First-principles data

Within r2SCAN+rVV10, the reaction HfCl4 → HfCl3* + Cl* at a full inhibitor layer of acetic acid (bound by AcOH → C2H3O* + O* + ½ H2; 3.9 per nm²) on bare Mo(110) (1.54 nm² cell) (remark: not checked against measurements) is found to have an energy of the adsorbed products relative to the separated reactants of -2.40 eV.
Within CCSD(T)//ωB97X-D3(BJ), the dipolar dissociation (DD) channel e⁻ + PtOCl2 → Cl⁻ + [PtOCl]⁺ + e⁻ (gas phase) (remark: not checked against measurements; a ground state's spin is unsure) is found to have a thermochemical threshold at 0 K of 9.04 eV.